formula  space group  system  theory  remark  result
hydroxylated bixbyite In2O3(111) (3.4 bridging OH nm⁻²)  -  reaction OH* + HCOOH → O2CH* + H2O (surface group's replacement), 1.78 nm² supercell  rev-vdW-DF2//r2SCAN+rVV10  not checked against measurements; the product isn't quite the equation's  net reaction energy including product desorption, from separated reactants to separated products -0.70 eV; reaction energy from separated reactants to adsorbed products, before desorption -1.26 eV; desorption energy E_des (gaseous product) 0.56 eV
ZrSi2  Cmcm  Au diffusing by the vacancy mechanism, replacing Zr, paired with a vacancy on the Zr sublattice, axis lengths c < a < b  optB86b-vdW on r2SCAN geometries  not checked against measurements  binding energy of the solute–vacancy pair (positive values mean binding) 0.11 eV
Al3Ni5  Cmmm  N(i)-V(Ni) associate, V_Ni on Wyckoff 4e, a < b  PBEsol + defect scattering theory  not checked against measurements  orientationally averaged specific residual resistivity (dilute limit) 37.5 μΩ cm per at.%
wurtzite GaN  P63mc  Ag on Ga's site, charge -1, spin 1/2, about C3v symmetry, nucleus: Ga with 4 N at 1.88 to 1.96 Å, 3.87 Å from the atom with the most spin, mean of 6 alike  hybrid DFT (HSE06)  -  ⁶⁹Ga quadrupole coupling constant -18.3 MHz; quadrupolar asymmetry parameter η_Q 0.23; Voronoi spin population of the atom -0.001 electrons; p-orbital spin population in the atom's PAW sphere -0.001 electrons
molybdenite (MoS2)  P6_3/mmc  C(S)-C(S) associate, 2H polytype, at the measured lattice, charge -2, D3h symmetry, local vibrational mode: the 3rd highest of 4, shared by the defect's C and C, 2-fold degenerate  DFT (r2SCAN)  -  harmonic vibrational frequency 689 cm^-1; wavenumber ν̃ in the harmonic approximation from the smaller displacement set of the XC functional comparison 691 cm^-1; ω_harm (both defect ¹²C → ¹³C) 662 cm^-1
Ir(111), with a quarter layer of O in fcc hollows (2×2)  -  C atom (bonded to O and Co; one of 4 alike) of intact adsorbed dicobalt hexacarbonyl tert-butylacetylene, coverage 0.98 per nm²  PBEsol ΔSCF on r2SCAN+rVV10 geometries  its lab check passed, but had no case like this; at best metastable, as a reacted form is lower; a charge-transfer final state, so the main line may lie higher  binding energy of the C 1s photoemission line (zero at the Fermi level, calibrated using one measured line) 286.46 eV
FeF3(01-12) at its fivefold site  -  reaction Fe(CH3)3* → Fe vacancy + Fe(CH3)3(g) at a top Fe atom (originally bonded to 5 F), 1.33 nm² cell  rev-vdW-DF2//r2SCAN+rVV10  not checked against measurements; a state may be metastable; its electronic state is in doubt  etch product desorption energy 4.01 eV
gas-phase dissociative ionization e⁻ + AlMe2(NHtBu) → AlMe2⁺ + NHtBu + 2 e⁻  -  -  CCSD(T)//ωB97X-D3(BJ)  not checked against measurements  0 K thermochemical threshold energy 10.61 eV
β-PbF2 (111) surface  -  reaction Pb(C2H5)* + F* + C2H6(g) → Pb(C2H5)2* + HF(g) at a top Pb atom (originally bonded to 7 F), 1.35 nm² supercell  ωB97M-V//r2SCAN+rVV10  not checked against measurements; a state may be metastable; includes a rearrangement of the surface; may include a rearrangement of the surface  reaction energy for uptake of the ligand 2.43 eV
pristine (110) facet of Nb  -  ordered monolayer of the carboxylic acid C5H10O2 (R-COOH → RCOO* + ½ H2, R = butyl), 3.72 molecules/nm², 2 per cell  r2SCAN+rVV10 on rev-vdW-DF2 geometries  not checked against measurements; a carboxylate has bent over, and binds through its carbon too  energy of reaction per attached molecule starting from the unfunctionalised substrate and the gas (negative if downhill) -3.78 eV
ferroelectric o-phase (Pca21) ZrO2 (001) layer between two grounded W (110) contacts  -  8 cation planes thick, bcc W strained to fit the film, abrupt single-domain model, polarization counted from cubic fluorite, with 1/2 O added and 1/2 H added for each outermost cation at its top interface, polarized toward the top interface  PBEsol on r2SCAN+rVV10 geometries  not checked against measurements; includes any change in the interface's reconstruction  energy of OH addition to the stoichiometric interface with respect to O2 and H2 at 0 K, uncorrected -4.27 eV per OH added
oxygen interstitial (O_i) in a-In-Ga-Zn-O with In:Ga:Zn = 1:2:1  -  at a site where it rests at charge 0 as a peroxide ion, with O bonded to In at 2.11 Å, In at 2.21 Å, and O bonded to Zn at 2.03 Å, Zn at 2.21 Å, In at 2.25 Å, Fermi level at the conduction band minimum, against ½O2  DD-PBE0  a learned potential made the glass; not checked against measurements, and a related check on crystals missed; one site in one model  ΔE_f (charge 0) 0.53 eV; ΔE_f (charge -2) -1.89 eV
Cu(dmap)2 adsorbed on Al/Cu-terminated θ-CuAl2(101)  -  dmap: 1-dimethylamino-2-propoxide  rev-vdW-DF2  this method missed its lab check; a bond is so stretched that an adsorbate may be little more than its pieces; some starts fell apart, so it may be short-lived  E_ads (negative if bound) -4.11 eV; formation energy relative to Cu(s), CH4(g), H2O(g), NH3(g) and H2(g) 6.42 eV
Ge_Ta in a-Ta50N32O18  -  averaged over sites  PBEsol on r2SCAN geometries  not checked against measurements; a learned potential made the glass; some hops end in hardly any well; sites were chosen for an easy hop of the host's atom  vacancy exchange barrier with a neighboring Ta vacancy 1.82 eV
single Ag atom adsorbed at an A-type, square-microfaceted step of Os(0001)  -  -  transition-state theory on PBEsol with r2SCAN+rVV10's prefactor  the same calculation in r2SCAN+rVV10 missed its lab check on barriers  hopping rate per path for step descent at 25 °C 3.1e+08 s⁻¹; hopping rate per path for step descent at 100 °C 1.7e+09 s⁻¹; hopping rate per path for step descent at 250 °C 1.1e+10 s⁻¹; hopping rate per path for step descent at 400 °C 3.2e+10 s⁻¹
Mn diffusion along the Cu(111)/N-terminated WC-type TaN(0001) coincidence interface  -  4:3 coincidence cell, rotation angle 30°, TaN strained by -0.6% and -0.6%  DFT-PBEsol  the same calculation in r2SCAN missed its lab check; an idealized interface  energy of substitutional Mn relative to the lowest-energy Mn configuration there 0.00 eV; energy of substitutional Mn paired with an Cu-site vacancy, relative to the lowest-energy Mn state there 0.45 eV
rutile SnO2  P4_2/mnm  In(Sn)-H(i) associate, charge +1, spin 1/2, about C1 symmetry, nucleus: Sn with 6 O at 2.04 to 2.09 Å, 4.91 Å from the atom with the most spin  hybrid DFT (HSE06)  the isotropic part lacks core polarization  a_iso(¹¹⁹Sn) 13.5 MHz; A_dip(¹¹⁹Sn) (A∥ = A_iso + 2A_dip) -0.68 MHz
adsorbed CH3C(CH2)CH3 on Al/Ru-terminated RuAl(110)  -  -  rev-vdW-DF2  this method missed its lab check on binding energies  adsorption Gibbs free energy ΔG_ads(T, p) at T = 200 °C and p = 10 Pa, harmonic approximation 0.01 eV; adsorption Gibbs free energy ΔG_ads(T, p) at T = 300 °C and p = 10 Pa, harmonic approximation 0.28 eV; adsorption Gibbs free energy ΔG_ads(T, p) at T = 400 °C and p = 10 Pa, harmonic approximation 0.55 eV
wurtzite AlN  P63mc  Sr on Al's site, charge 0, spin 1/2, about Cs symmetry, nucleus: Al with 4 N at 1.87 to 1.90 Å, 3.2 Å from the atom with the most spin, mean of 2 alike  DD-PBE0 on HSE06 geometries  -  aluminum-27 nuclear quadrupole coupling eQV_zz/h 2.49 MHz; Voronoi spin population of the atom -0.001 electrons
a-InZnO (In:Zn = 2:1)  -  Zn atom (bonded to 4 O; 3.98 Å from the defect) at interstitial H (charge +1; as a hydroxyl; nearest metals In at 2.6 Å, In at 2.7 Å, In at 3.0 Å, In at 3.1 Å and In at 3.1 Å)  DFT (r2SCAN)  such values missed their lab check; a learned potential made the glass; includes a lasting rearrangement of the glass  ⁶⁷Zn quadrupole coupling constant (C_Q) 16.0 MHz; η_Q 0.58
amorphous SiO2 at a free-OH density of 1.4 nm⁻²  -  reaction Si* + WF6(g) → [1 W in Si's place, with 2 F adsorbed]* + SiF4(g) at a top Si atom (originally bonded to 4 O), 1.45 nm² supercell  RPBE//r2SCAN+rVV10  not checked against measurements; a state may be metastable; another Si also takes a fifth neighbour, which the equation doesn't show; one patch of a glass that a learned potential made; the site is in a strained three-membered ring; the surface is metastable, as it has a lower form  ΔE of the conversion reaction -1.12 eV
the reaction Si2H6* → SiH3SiH2* + H* on Si-terminated IrSi(011) (axes b < a < c) precovered with 7.6 Si per nm²  -  1.57 nm² cell  harmonic transition-state theory on RPBE//rev-vdW-DF2  -  log10 of the site-normalized backward rate constant in s⁻¹ at unit coverages, 300 °C 2.2; base-10 logarithm of the reactive sticking coefficient at 300 °C -8.0
perovskite SrZrO3 with 1 Ga for Zr and 1 Ta for Zr in 8 formula units  -  lowest arrangement found, stress-free, space group P-1  r2SCAN+rVV10  not checked against measurements  mean gallium–ligand distance 2.018 Å; minimum bond length around Ga 1.986 Å; ECN of Ga 5.8; maximum deviation of gallium from its ideal crystallographic position 0.00 Å; maximum deviation of oxygen from its ideal crystallographic position 0.53 Å
polar orthorhombic (Pca21) ZrO2 with Y on 6.25% of the cation sites and V on 6.25% of the cation sites  -  stress-free, one quasi-random Zr28Y2V2O64 cell, single domain, axis 1 the long one and 3 along the polarization as counted from fluorite  hybrid DFT (HSE06)  not checked against measurements; the polar phase is strongly distorted  second-order elastic constant C44 61 GPa; second-order elastic constant C55 22 GPa; second-order elastic constant C66 65 GPa